DFT results

According to VASP (PBE), the type-A CoSi2/Si interface with 1/3 ML of P in plane 0 and a doping concentration of 2.5 × 10²⁰ cm⁻³ has an n-type Schottky barrier height of 0.350 eV, a Fermi-level penetration into the slab's own bands of 0.00 eV and a common logarithm of the p-contact specific contact resistance of -8.84 Ω cm². According to our DFT code (LDA), the Ca–Si(110) contact with 2 ML of MgS inserted at the interface has an n-type Schottky barrier height of 0.913 eV, a log10 of the midgap density of states of 13.23 per eV and cm² and an interfacial work of separation of 1.36 J m-2.